Simulation summary

When B substituting for C in Nb2C in Pnma (1 in 8) is calculated with r2SCAN+D3(BJ)-ATM, the ΔE_sub is 1.0 eV.